When Rh$_{3}$FeCu$_{2}$O$_{7}$ (R3m, rhombohedral) is calculated with r2SCAN+U, the computed lowest direct bandgap is 0.80 eV.
We ran HSE06 on scheelite zirconium orthogermanate and found that its computed lowest direct bandgap is 5.98 eV, its computed electronic band gap E$_{g}$ with SOC included is 5.82 eV, its mass density is 6.07 g/cm3 and its decomposition energy (negative if stable) is -15 meV atom⁻¹.
We ran r2SCAN on TiGeRuO$_{6}$ (Pc, monoclinic) and found that its computed lowest direct bandgap is 0.69 eV.
We ran HSE06 on RuBaKF$_{6}$ (I$\bar{4}$, tetragonal) and found that its computed lowest direct bandgap is 2.72 eV.
We ran r2SCAN on FeK$_{4}$Te$_{3}$ (P$\bar{6}$m2, hexagonal) and found that its computed lowest direct bandgap is 1.59 eV.
We ran HSE06 on Ag$_{2}$SrSe$_{2}$ (I4$_{1}$/amd, tetragonal) and found that its computed lowest direct bandgap is 2.68 eV.
When MnAlF7 (C2221) is calculated with r2SCAN+U, the computed lowest direct bandgap is 2.83 eV.
We ran HSE06 on YAuSe2 (P3m1) and found that its computed lowest direct bandgap is 1.19 eV and its computed electronic band gap E$_{g}$ with SOC included is 1.14 eV.